First-principles data

willemite-II Si3N4, neutral interstitial N (N_{i}), periodic cell with 28 atoms
functional: r2SCAN+rVV10
total spin magnetic moment of the cell: 1 μ_B
maximum local spin moment: 0.373 μ_B

rhombohedral GaF3, neutral F monovacancy (V_{F}), periodic cell with 32 atoms
functional: GGA-PBE
total spin magnetic moment of the cell: 0.921 μ_B
maximum local spin moment: 0.154 μ_B

InGaSb2 (space group P3m1), neutral Sb monovacancy (V_{Sb}) (site 1 of 6), periodic cell with 36 atoms
functional: GGA-PBE
remark: doubtful
total spin magnetic moment of the cell: 0.335 μ_B
maximum local spin moment: 0.041 μ_B

CsAlMo2O8 (space group P-3m1), neutral Mo monovacancy (V_{Mo}), periodic cell with 36 atoms
functional: GGA-PBEsol
total spin magnetic moment of the cell: 6.001 μ_B
maximum local spin moment: 1.454 μ_B

Al4SbPAs2 (space group Pm), neutral P monovacancy (V_{P}), periodic cell with 32 atoms
functional: r²SCAN
total spin magnetic moment of the cell: 0.999 μ_B
maximum local spin moment: 0.091 μ_B

BiTeCl (space group P6_3mc), neutral interstitial Bi (Bi_{i}), -1% biaxial epitaxial strain on (0001) (ordered-phase indexing), 24-atom simulation cell
functional: PBEsol+D3
remark: doubtful: the moment doesn't fit the electron count, so bands are partly filled on this k-mesh
total spin magnetic moment of the cell: 0.808 μ_B
maximum local spin moment: 0.355 μ_B

Cd2HgZn2S5 (space group R3m), Cu at the Zn position (Cu_{Zn}) (site 2 of 2), substituted fraction x = 1/8
functional: r2SCAN+D3(BJ)
remark: doubtful: the moment doesn't fit the electron count, so bands are partly filled on this k-mesh
total spin magnetic moment of the cell: 0.900 μ_B
maximum local spin moment: 0.378 μ_B

Ga2AlP3 (space group P3m1), neutral Al monovacancy (V_{Al}) (site 2 of 2), periodic cell with 48 atoms
functional: GGA-PBEsol
remark: doubtful: the moment doesn't fit the electron count, so bands are partly filled on this k-mesh
total spin magnetic moment of the cell: 0.826 μ_B
maximum local spin moment: 0.190 μ_B

LiP5 (space group Pna2_1), Ge at the P position (Ge_{P}) (site 5 of 5), substituted fraction x = 1/20
functional: mBJ
total spin magnetic moment of the cell: 1 μ_B
maximum local spin moment: 0.309 μ_B

In3Ga3As5Sb (space group P3m1), neutral As monovacancy (V_{As}) (site 2 of 5), periodic cell with 48 atoms
functional: HSE
remark: doubtful: a missing or small moment may come from starting with too little spin, or none
total spin magnetic moment of the cell: 0.000 μ_B
maximum local spin moment: 0.000 μ_B

Ge3Si3N8 (space group P-6), neutral N monovacancy (V_{N}) (next to 2 Ge and 1 Si), periodic cell with 28 atoms
functional: DFT-LDA
remark: doubtful
total spin magnetic moment of the cell: 0.333 μ_B
maximum local spin moment: 0.096 μ_B

ZnGeN2 (space group R3m), Ag at the Zn position (Ag_{Zn}), doped with 14.3% silver
functional: WC
total spin magnetic moment of the cell: 0.950 μ_B
maximum local spin moment: 0.170 μ_B